Calculated properties

the gas-phase protolysis Ti(NH2)I3 + NH3 → Ti(NH2)2I2 + HI by PW6B95-D3(BJ)//ωB97X-D3(BJ) (remark: the same calculation in ωB97M-V missed its lab check on activation energies; the saddle lies below the separated products) => activation enthalpy at 298 K (from separated reactants, singlet path) 53.5 kJ/mol
formation of CH$_{3}$Si(CH$_{3}$)$_{2}$SiHF$_{2}$ from SiH(CH$_{3}$)$_{3}$ and SiF$_{2}$ via gas-phase insertion by ωB97X-D3(BJ) => activation entropy at 298 K and 1 bar (from separated reactants, singlet path) -155.7 J/(mol K), zero-point contribution to the activation enthalpy (from separated reactants, singlet path) 2.2 kJ/mol
initially unpassivated rhodium (111) surface with hydrogen adsorbed to an areal density of 24.1 atoms/nm², 0.75 nm² cell by r2SCAN+rVV10 (remark: a rebuilt layer, which a real surface needn't reach; from a provisional projection; r2SCAN+rVV10's magnetism here may be an artefact) => mean H-Rh ICOHP (added H bonded to 3 Rh) -1.65 eV, mean H-Rh bond order ICOBI (added H bonded to 3 Rh) 0.24
β-Si3N4(0001) with 6.0 NH2 and 6.0 NH per nm², reaction N-H* + N-Ta(NMe2)4* → (N)2Ta(NMe2)3* + HNMe2 (later ligand exchange; following N-H* + Ta(NMe2)5 → N-Ta(NMe2)4* + HNMe2; the grafted Ta is bonded to one NH of the surface), 1.50 nm² cell by RPBE//r2SCAN+rVV10 (remark: not checked against measurements) => reaction energy (to the separated products, at the best site found) -0.14 eV
magnesium oxide (MgO), nearest-neighbor Vac$_\text{O}$–Ti$_\text{Mg}$ pair, in its lowest form at each charge by DD-r2SCAN (remark: the supercell may bias an open shell's anisotropy; not checked against measurements) => slope of the formation energy with tensile biaxial strain in the (001) plane (charge -1, Fermi level at the valence band top, minimum over orientations) -195 meV/%, slope of the formation energy with tensile biaxial strain in the (001) plane (charge -1, Fermi level at the valence band top, maximum over orientations) -98 meV/%, slope of the formation energy with tensile strain under uniaxial stress along [110] (charge -1, Fermi level at the valence band top, minimum over orientations) -91 meV/%, slope of the formation energy with tensile strain under uniaxial stress along [110] (charge -1, Fermi level at the valence band top, maximum over orientations) -46 meV/%
gaseous Fe(C6H6)(C4H6), name: (benzene)(butadiene)iron by ωB97M-V//ωB97X-D3(BJ) => change in the cation's energy on relaxing from the neutral's geometry -0.55 eV
a-GaZnO (Ga:Zn = 1:1), O atom (neighbours Ga at 1.81 Å (which has 4 O), Ga at 1.83 Å (4 O), Zn at 2.04 Å (4 O); 2.28 Å from the defect) at an O vacancy (charge +2; the missing O was bonded to 1 Ga and 3 Zn; nearest metals Zn at 2.0 Å, Zn at 2.3 Å, Zn at 2.5 Å, Ga at 3.2 Å and Ga at 3.2 Å), 1 eV broadening, energy scale calibrated to ZnO's measured peak by r2SCAN with a full core hole (remark: such values missed their lab check; a learned potential made the glass; includes a lasting rearrangement of the glass) => onset of the O K-edge absorption (where the cross-section reaches 0.25 Mb) 532.27 eV, centroid of the O K-edge absorption (over 528 to 548 eV) 538.91 eV, peak energy of the O K-edge absorption (1st of 5 peaks) 533.8 eV, peak energy of the O K-edge absorption (2nd of 5 peaks) 536.2 eV, peak energy of the O K-edge absorption (3rd of 5 peaks) 538.6 eV, peak energy of the O K-edge absorption (4th of 5 peaks) 540.7 eV
a-InZnO (In:Zn = 5:1), O atom (bonded to 4 In at 2.08 to 2.37 Å), defect-free, quenched sample 4 by r2SCAN meta-GGA (remark: such values missed their lab check; a learned potential made the glass) => quadrupole coupling C_Q of ¹⁷O 3.30 MHz, field-gradient asymmetry η 0.65
pair of W(110) electrodes separated by amorphous Al$_{2}$O$_{3}$, W atom (bonded to 2 O at 2.08 to 2.33 Å and 6 W at 2.68 to 3.22 Å; in the electrode's outer plane) in a stack by r2SCAN ΔSCF (remark: atoms' shifts narrowly missed their lab check; one small model of the interface; the stack has a lower, rebuilt form) => core-level W 4f7/2 binding energy (from the Fermi level, calibrated to one measured line) 31.50 eV, core-level W 4f binding-energy shift (relative to the mean line inside the electrode) 0.40 eV
a Si dangling bond (backed by three O) near the interface of nitrided SiO2 on Si0.75Ge0.25(110) strained to Si, 6.1 Å into the amorphous SiO2 from interface 1, total charge 0, reaction: Si• + H2O → Si-OH + H by r2SCAN + harmonic transition-state theory (remark: one path at one site in one model; the bonds that change differ from those named; only one step of a longer route, starting from an intermediate; the products have a lower arrangement; only H's modes are counted; no tunnelling; not checked against measurements) => kinetic isotope effect on the reverse rate, hydrogen over deuterium (at 125 °C) 1.3, kinetic isotope effect on the reverse rate, hydrogen over deuterium (at 400 °C) 1.4
a-InGaO (In:Ga = 1:1), O atom (bonded to 2 In and 1 Ga; 2.29 Å from the defect) at an O vacancy holding two H (charge 0; as two H on metals; the missing O was bonded to 3 In and 1 Ga; nearest metals In at 1.9 Å, In at 2.1 Å, Ga at 2.4 Å, In at 2.5 Å and In at 3.9 Å) by LAK on r2SCAN geometries (remark: such values missed their lab check; a learned potential made the glass) => quadrupole coupling C_Q of ¹⁷O 5.71 MHz
a-SiO$_{2}$ (4.1 F/nm²), C atom (bonded to 2 H, C and P) of intact adsorbed BuPO3H2, coverage 0.69 per nm² by r2SCAN on r2SCAN+rVV10 geometries (remark: one small patch, and a learned potential made the glass; the surface is metastable, as it has a lower form) => Bader charge of C (ground state) -0.67 e, Bader charge of C (with the core hole, counting its charge) -1.42 e, adsorbate's gain of Bader electrons with the core hole (which overstates the charge transfer) 0.08